Computed values

The antimony-zinc pair (Sb_Si–Zn_Si) in diamond cubic elemental silicon (charge 0, spin 1/2, about Cs symmetry, nucleus: Si with 1 Zn at 2.32 Å and 3 Si at 2.33 to 2.34 Å, 4.01 Å from the atom with the most spin) was studied in PBEsol on HSE06 geometries (remark: probably depends on the cell's size), where its spin-up minus spin-down electron count in the atom's Voronoi cell equals 0.009 electrons.